DFT results

LaAl7N8 in P4/mmm by PET-OMat-S (machine-learned potential) -> bulk modulus 154 GPa
ScTaFe₂ in Fm3̄m, constrained to the TiTaFe₂ lattice by SevenNet-l3i5 (machine-learned potential) -> bulk modulus 226 GPa
Sn2Ge3Si3 in Cm by PET-MAD-S 1.6 (machine-learned potential) -> bulk modulus 64 GPa
Mg₄CdZnO₆ in P2/m by PET-OMat-S (machine-learned potential) -> bulk modulus 146 GPa
Li₂HfWO₆ in R3 by SevenNet-0 (machine-learned potential) -> bulk modulus 120 GPa
Sr₄GeBr₄ in P4̄3m by PET-OMat-S (machine-learned potential) -> bulk modulus 23 GPa
GeSi₅ in I4̄m2 by GFN1-xTB (tight binding) -> bulk modulus 83 GPa
Sr₂HfPbO₆ in P4/mmm by PBE -> bulk modulus 136 GPa
ZrTi₂TaSi₈ in C222 by PET-OMat-S (machine-learned potential) -> bulk modulus 141 GPa
TlGa₂P₃ in I4̄m2 by PET-OMat-S (machine-learned potential) -> bulk modulus 62 GPa
Ga₂AlSbAs₂ in P3m1 by PBEsol -> bulk modulus 61 GPa
CuTaO₃ in Cmcm by PBE -> bulk modulus 50 GPa
MgZr2N3Cl in P4/mmm by PBEsol -> bulk modulus 166 GPa
NaLiHg in P6̄m2, constrained to the NaAuHg lattice by SevenNet-0 (machine-learned potential) -> bulk modulus 16 GPa
AgMg in R3̄m by MACE-MPA-0 (machine-learned potential) -> bulk modulus 56 GPa; vs measured: AgMg (beta', Pm-3m): bulk modulus = 65.5 GPa (single crystal, 300 K, from single-crystal elastic constants)
AuAlO₂ in R3̄m by MACE-MPA-0 (machine-learned potential) -> bulk modulus 165 GPa